Simulation summary

BaZnOSe [P63mc] by DFT-r2SCAN -> volume 23.0 Å³ per atom